Calculated properties

## C49 zirconium disilicide(001), 7.3 Å thin film
PET-OMAD-S (machine-learned potential) results
γ_surf: 1.71 J m-2

## Co (Fd-3m), (111) surface, 5.6 Å film
MACE-MPA-0 (machine-learned potential) results
γ_surf: 2.45 J m-2
measured: Co (phase not stated): mean surface energy = 2.282 J/m² (high temperature, printed temperature unit doubtful)

## Y4Sc2AlInN8 (Pm)
DFT (PBEsol) results
remark: doubtful: it includes the strain energy of another functional's geometry
mixing enthalpy with respect to R3m Y2ScAlN4 and R3m Y2ScInN4: 10.44 meV atom⁻¹

## HfMoN2 (P-6m2), C(N), 25% C-doped
DFT (PBE) results
density of electronic states g(E) within roughly 0.4 eV on either side of the Fermi level: 0.494 states/eV per atom

## BiSbNi2 (P-6m2)
DFT (PBE) results
remark: doubtful: it includes the strain energy of another functional's geometry
mixing enthalpy with respect to P63/mmc BiNi and P63/mmc SbNi: 9.508 meV atom⁻¹

## nickel trialuminide(010) (C2/m), 6.9 Å thin film
DFT (PBEsol) results
γ_surf: 1.34 J m-2

## B2 LuIr (Pm-3m), Sc substituting for Lu, 6.25% Sc
DFT (r2SCAN) results
lattice constant a: 3.336 Å
average nearest-neighbor distance at the 8-coordinate dopant site: 2.853 Å
ΔV_atom/V_atom: -0.575 %

## rhombohedral antimony telluride (R-3m), neutral Vac(Te) (3-fold site), 35-atom simulation cell, +2% equibiaxial strain parallel to (0001)
PBE+D3(BJ) results
average displacement of first-nearest-neighbor atoms away from the defect site: -0.094 Å
largest atomic shift in the host crystal: 0.115 Å

## SnSi2(100) (Imma), 8.1 Å thick hydrogen-passivated film
DFT (PBEsol) results
calculated bandgap energy: 0.66 eV

## Ga4Al2As5N (Pm), neutral As-on-Ga antisite (site 1 of 4), 24-atom cell
DFT (r2SCAN) results
calculated gap between the highest occupied and lowest unoccupied levels: 0.000 eV

## ordered WSe1.5S0.5 (Cm)
DFT (r2SCAN) results
calculated bandgap energy: 1.11 eV

## EuIn2Bi2 (P-3m1), (10-10) surface, 13.9 Å film
DFT (r2SCAN) results
work function: 4.05 eV

## Hf2Zr2Se5Te3 (Pm), 2D slab, 1L nanosheet
PBE+D3(BJ) results
remark: doubtful: the k-mesh, or the interpolation on it, may be too coarse
density of electronic states g(E) within roughly 0.2 eV on either side of the Fermi level: 0.162 states/eV per atom

## CdPb (P-6m2), (11-20) surface, 8.5 Å film
WC results
remark: doubtful
density of electronic states g(E) within roughly 0.2 eV on either side of the Fermi level: 0.487 states/eV per atom

## HfZrTi2N4 (R-3m), (11-20) surface, 7.8 Å film
DFT (PBEsol) results
density of electronic states g(E) within roughly 0.2 eV on either side of the Fermi level: 0.539 states/eV per atom

## Ti2VCN2 (P3m1), neutral Va(N) (next to 6 Ti), calculated in a cell of 24 atoms
DFT (r2SCAN) results
density of electronic states g(E) within roughly 0.4 eV on either side of the Fermi level: 0.463 states/eV per atom